Simulation summary

Formula, Space group, System, Functional, Remark, Result
F_O in amorphous In-Zn oxide (In:Zn = 1:5), -, "at an O site originally bonded to Zn at 1.93 Å, Zn at 1.99 Å, Zn at 2.04 Å, Zn at 2.07 Å", r2SCAN, a learned potential made the glass; not checked against measurements; one site in one model, "Fermi level, counted upwards from the conduction band minimum, at which the ion takes two electrons and parts into a neutral O vacancy and a distant ion (charge +1) 1.53 eV"
tetragonal germanium(IV) oxide, -, "Ge-site Mo, net spin 0 μB at charge +2 and 1 μB at charge +1", r²SCAN + one-dimensional multiphonon theory with HSE06 coupling, "other routes probably dominate; such values missed their lab check badly, and real capture can be far faster", "direct NMP electron capture cross section, 300 K, charge state +2 3.1e-20 cm²"
the reaction CH4* → CH3* + H* on Al/Cu-terminated η2-CuAl(001) (axes b < c < a), -, -, optB88-vdW//rev-vdW-DF2, the same calculation in rev-vdW-DF2 missed its lab check, "forward barrier Ea,fwd, referenced to the adsorbed reactant 1.47 eV; Ea,app (from the gas-phase reactant) 1.30 eV"
hexagonal rhenium (Re), "P6_3/mmc, #194", "freestanding nanowire (growth direction [0001], diameter 1 nm), 24 atoms per repeat, 300 K, current along the wire", PBEsol on rescaled r²SCAN geometries, not checked against measurements, conductance in the ballistic limit (Fermi energy shifted by -0.2 eV) 12.2 G₀; conductance in the ballistic limit (Fermi energy shifted by -0.1 eV) 12.4 G₀; conductance in the ballistic limit (Fermi energy shifted by +0.1 eV) 12.6 G₀; conductance in the ballistic limit (Fermi energy shifted by +0.2 eV) 10.1 G₀
monoclinic HfO2, P21/c, "Ba on Hf's site next to a vacancy of O, charge -3, spin 1/2, on the O site with 3 Hf at a mean 2.08 Å, about C1 symmetry, nucleus: Hf with 6 O at 2.15 to 2.41 Å, with the most spin", DD-PBE0 on HSE06 geometries, "hardly checked against measurements for such a metal; the orbital term is left out, and may be large; the isotropic part lacks core polarization", ¹⁷⁷Hf Fermi contact hyperfine interaction 136 MHz; axial part (A∥ − A_iso)/2 of the ¹⁷⁷Hf hyperfine tensor -9.65 MHz
Ag atom inserted into amorphous Si2N2O, -, "charge +1, Fermi level at mid-gap, mean over cells' lowest sites", DD-PBE0 on r²SCAN geometries, not checked against measurements; a learned potential made the glass; the guest binds to a flaw of the glass in some cells, solution energy relative to a free silver atom -0.97 eV
"clean strained Si(001)-(2×1), ε∥ = +3.0%", -, "reaction In (adatom) + Si (top layer) → In (top layer) + Si (adatom) (an adatom's exchange into the top layer), 2.51 nm² cell", transition-state theory on HSE06-D3(BJ)//r²SCAN+rVV10, not checked against measurements; a bare dimer is flat rather than buckled in some state; a structure isn't fully relaxed; its electronic state is in doubt; on this stretched face a flat dimer may be lower, log10(k/s⁻¹) at 400 °C 0.5; log10(k/s⁻¹) at 600 °C 3.3; log10(k/s⁻¹) at 800 °C 5.1; log10(k/s⁻¹) at 1000 °C 6.3
tetragonal zirconium(IV) oxide (ZrO2), "P4_2/nmc, #137", "tetragonal structure, in tension along [110], other stresses relaxed", r2SCAN, past the first instability in r2SCAN, stiffness of the softest long-wavelength acoustic mode at a tensile strain of 5% -23.2 GPa; stiffness of the softest long-wavelength acoustic mode at a tensile strain of 10% -133.7 GPa; stiffness of the softest long-wavelength acoustic mode at a tensile strain of 15% -607.2 GPa; stiffness of the softest long-wavelength acoustic mode at a tensile strain of 25% -110.1 GPa; stiffness of the softest long-wavelength acoustic mode at a tensile strain of 40% -106.1 GPa
zinc-blende indium monophosphide, -, "In-site Mn, charge -1, spin 5/2, about Td symmetry", DD-PBE0 on HSE06 geometries, -, net spin magnetization summed over all In sites 0.19 electrons; net spin magnetization summed over all Mn sites 4.56 electrons; net spin magnetization summed over all P sites 0.25 electrons
unfunctionalized (10-10) face of ZnO in the wurtzite structure, -, "S atom (in C2H5S; bonded to C, and to Zn of the surface; accepting an H bond from O) of reacted EtSH (split into C2H5S (on Zn) and H (on O)), coverage 0.75 per nm²", r²SCAN ΔSCF on r²SCAN+rVV10 geometries, "its lab check passed, but had no case like this; other products may be lower", "S 2p3/2 BE (vs. E_vac of the adsorbate-free surface, one-point calibration to experiment) 166.65 eV"
"OH-covered bixbyite-type Y2O3(111) with 3.1 nm⁻² bridge-bonded OH, after one-for-one Br-for-OH exchange of 3.1 OH nm⁻²", -, 1.94 nm² cell, HSE06//r²SCAN+rVV10, -, valence band maximum of the slab's upper half relative to vacuum -7.70 eV; conduction band minimum of the slab's upper half relative to vacuum -2.14 eV
regular Sn-Al bond with added 2 F near the interface of amorphous Al2O3 on SnO(001), -, 0.7 Å into the SnO from interface 1, TASK, one site in one model; shallow levels aren't counted, charge state stable throughout the band gap of SnO 0.00 e
clean (110) surface of rutile-phase SnO2 following HF adsorption to a coverage of 2.3 molecules/nm², -, 1.29 nm² cell, HSE06//r²SCAN+rVV10, sensitive to the slab's thickness, valence band maximum of the slab's upper half relative to vacuum -9.01 eV; conduction band minimum of the slab's upper half relative to vacuum -5.63 eV
beta-gallium sesquioxide, -, "Ga-site Be paired with a Ga vacancy defect, charge -1, spin 1/2, on the Ga site with 4 O at a mean 1.84 Å and the Ga site with 6 O at a mean 2.00 Å, about C1 symmetry, nucleus: Be with 3 O at 1.54 to 1.61 Å, part of the defect, 4.51 Å from the atom with the most spin", HSE06, this charge is never the stable one; the ground state is unsure, isotropic ⁹Be HFCC a_iso 0.02 MHz; axial component b of the beryllium-9 hyperfine tensor (A∥ = A_iso + 2b) -0.19 MHz; CQ(⁹Be) 2.04 MHz; asymmetry parameter η 0.32; integrated spin magnetization in the atom's Voronoi volume 0.000 electrons
"NF3/Si(110):H, with each top-layer Si bonded to a single H", -, "coverage 0.80 per nm², reacted: split into NHF2 (with H from the surface, unbound) and F (on Si), 1 F-N bond opened", rev-vdW-DF2//r²SCAN+rVV10, not checked against measurements; other products may be lower, energy change on reactive adsorption of the gas-phase molecule (negative if exothermic) -3.14 eV
the gas-phase dissociative electron attachment e⁻ + NbCl4(NEtMe) → NbCl4⁻ + NEtMe, -, -, ωB97M-V//ωB97X-D3(BJ), not checked against measurements, 0 K thermochemical threshold energy -0.32 eV
alpha-aluminum(III) oxide, -, "Al-site Be, net spin 2 μB at charge +1 and 1 μB at charge 0", DD-r²SCAN, -, generalised configuration coordinate offset ΔQ between the +1 and 0 charge states 1.59 amu^½ Å; maximum displacement of any atom between the q = +1 and q = 0 geometries 0.16 angstrom
O interstitial near the amorphous HfO2/amorphous InGa3Zn2O8 interface, -, "0.3 Å into the amorphous InGa3Zn2O8 from interface 1, bonded to 1 O + 2 Zn at charge +1, bonded to 2 Hf + 2 Zn at charge -2, Fermi level at the VBM of amorphous InGa3Zn2O8, against O2 molecules", HSE06, one site in one model; includes a wider rearrangement of the stack; not checked against measurements, formation energy for a defect charge of -1 3.09 eV; formation energy for a defect charge of -2 4.62 eV
Zr atom inserted into amorphous W64B20N16, -, "relaxed from the largest voids, mean over sites", RPBE on r²SCAN geometries, the same calculation in r2SCAN missed its lab check; a learned potential made the glass; other atoms move most in some hops; single hops understate the barrier to diffusion, "energy barrier of the most facile single hop 2.62 eV; solution energy at the saddle point of the lowest-barrier hop, relative to bulk Zr 2.35 eV"
Ru incorporated on the Ti sublattice where C54-type TiSi2(001) coherently joins O-terminated low-quartz SiO2(0001), -, "one solute atom per 0.59 nm², matched at 1:1 surface cells, rotated by 0.1°, SiO2 strained by -2.9% and -3.4%, with a the shortest axis and c the longest", r2SCAN, "not checked against measurements; an idealized interface, with no sites tried inside the SiO2; the host has moments that may be an artifact; the conductor would break within itself first; the fracture surfaces are metastable; the bare oxygen-rich face may have a lower form", "free-surface segregation energy from a substitutional site in bulk TiSi2 (negative if bound), solute on the TiSi2 fracture surface -0.77 eV"
cubic Al4Sb3As, "P-43m, #215", "interstitial Cl, an ordered alloy", DD-RSH-CAM, a lower state may be missing; this method missed its lab check, highest thermodynamically stable charge state 1 e; lowest charge state that is stable -1 e
Al(CH3CH(CH2)CH3)2(EtCp) adsorbed on Al/Ru-terminated RuAl(110), -, -, detailed balance with unit sticking on rev-vdW-DF2, "this method missed its lab check on binding energies; an adsorbate's ring lies on the surface, and has nearly left its metal; some starts fell apart, so it may be short-lived", "desorption rate constant at 200 °C, log10(k/s⁻¹) -17.2; desorption rate constant at 300 °C, log10(k/s⁻¹) -10.4; desorption rate constant at 400 °C, log10(k/s⁻¹) -5.6"
untwisted (0°) bilayer of CdCl2 atop SnSe2 with the stacking sequence AbC AbC, -, "sites lettered from the bottom, anions in capitals, strained to a common lattice", LDA, not checked against measurements, interlayer distance between facing atomic planes 2.942 angstrom; potential step ΔV (upper minus lower vacuum) 109.5 mV; ω_shear (rigid layers) 15.7 1/cm; interlayer breathing mode of rigid layers 29.0 1/cm
reaction Rh(EtCp)(cod)* + O* → Rh(cod)* + cyclo[C(CH2CH3)CH(O)CHCHCH]* on Rh(100), -, "cod: 1,5-cyclooctadiene", harmonic transition-state theory on r²SCAN+rVV10//rev-vdW-DF2, "the same calculation in rev-vdW-DF2 missed its lab check on barriers; an adsorbed state has a lower form, perhaps behind a barrier; only an estimate, as no saddle converged", "log10 of the forward rate coefficient in s⁻¹ per surface site at 200 °C, for unit coverages of the reactants 5.2; log10 of the forward rate coefficient in s⁻¹ per surface site at 300 °C, for unit coverages of the reactants 6.6; log10 of the forward rate coefficient in s⁻¹ per surface site at 400 °C, for unit coverages of the reactants 7.5"
O vacancy plus H close to the interface between orthorhombic-phase HfO2(100) and amorphous SiO2, -, 0.3 Å into the orthorhombic HfO2 from interface 1, HSE06, one site in one model; the passivant doesn't stay bonded at the defect; its depth differs with its charge, "net magnetic moment (spin only) in charge state +2 1 μ_B; shortest bond distance from the H atom, to a neighbouring O, charge state +2 0.973 angstrom; IAO charge of the H atom, charge state +2 0.41 e; maximum Hirshfeld spin moment on a single atom (Hf), charge state +2 0.35 μ_B"
the gas-phase protolysis NbF2I3 + HI → NbFI4 + HF, -, -, ωB97X-D3(BJ), -, "Nb-I distance (new bond, first product) 2.59 angstrom; Mayer bond order between the newly bonded Nb and I atoms in the first product 1.25; Hirshfeld partial charge on the Nb atom of the first product 0.56 e; r_H–F (new bond in product 2) 0.93 angstrom; Mayer bond order of the second product's new hydrogen–fluorine bond 0.97"
Cd-alloyed SrHfO3 perovskite with 1 Cd on the Sr sublattice per 8 formula units, -, "stress-free, space group P-4m2", r²SCAN+rVV10, not checked against measurements, CN_eff(Cd) 4.1; largest deviation of Cd from its ideal lattice site 0.00 angstrom; average Hf–ligand bond length 2.077 angstrom; shortest Hf bond length 2.052 angstrom; CN_eff(Hf) 6; largest deviation of Hf from its ideal lattice site 0.02 angstrom
wurtzite AlN with Ca on 25% of the cation sites and Ge on 25% of the cation sites, -, "stress-free, one quasi-random Al24Ca12Ge12N48 cell, lowest unconstrained path found for polarization reversal in 48 formula units", LDA, not checked against measurements, energy barrier for polarization reversal 40.4 meV per formula unit
amorphous oxide with a metal composition of In:Ga:Zn = 1:4:1, -, "Ga atom (bonded to 5 O; 2.70 Å from the defect) at an O vacancy holding two H (charge +2; as one H on metal and a hydroxyl; the missing O was bonded to 3 Ga; nearest metals Ga at 1.5 Å, Zn at 2.9 Å, Ga at 3.0 Å, Ga at 3.0 Å and Ga at 3.0 Å)", HSE06 on r²SCAN geometries, such values missed their lab check; a learned potential made the glass; includes a lasting rearrangement of the glass, C_Q(⁷¹Ga) -9.4 MHz
amorphous InGaO_x (In/Ga = 2/1), -, "O atom (neighbours In at 2.09 Å (which has 6 O), In at 2.19 Å (6 O), In at 2.20 Å (6 O), In at 2.30 Å (5 O); 2.88 Å from the defect) at an O vacancy (charge +2; the missing O was bonded to 4 In; nearest metals In at 1.8 Å, In at 2.3 Å, In at 2.5 Å, In at 2.8 Å and Ga at 3.5 Å)", r2SCAN, "not checked against measurements; a learned potential made the glass; includes a lasting rearrangement of the glass; without the cell's charged background, about 0.2 eV higher per unit of positive charge; with the core hole its sign may differ", "initial-state oxygen 1s core-electron binding energy minus its mean value in the film without defects 0.37 eV; O 1s BE shift (initial state only, same atom, defective minus pristine) 0.78 eV"
Al7BN8, Cm, "Bi on B's site, an ordered alloy", r2SCAN, -, bismuth Bader net charge at a total defect charge of +2 1.95 e; bismuth Bader net charge at a total defect charge of +1 1.67 e; bismuth Bader net charge at a total defect charge of 0 1.49 e; bismuth Bader net charge at a total defect charge of -2 0.36 e
amorphous In-Ga-Zn oxide (In:Ga:Zn = 1:1:4), -, "O atom (bonded to 4 Zn; 3.93 Å from the defect) at an O vacancy holding one H (charge +1; as H on metal; the missing O was bonded to 1 In and 2 Zn; nearest metals Zn at 1.7 Å, Zn at 1.7 Å, Zn at 2.8 Å, In at 3.0 Å and In at 3.3 Å)", r2SCAN, "not checked against measurements; a learned potential made the glass; includes a lasting rearrangement of the glass; without the cell's charged background, about 0.2 eV higher per unit of positive charge; with the core hole its sign may differ", "initial-state oxygen 1s core-electron binding energy minus its mean value in the film without defects -0.13 eV; O 1s BE shift (initial state only, same atom, defective minus pristine) -0.31 eV"